First-principles data

Task: estimate the HSE06@PBE result for α-AlF3 (#167).
Answer: calculated E_g (direct) 9.924 eV
Experiment gives AlF3 (R-3c) a band gap of 11.0 eV (approximate value).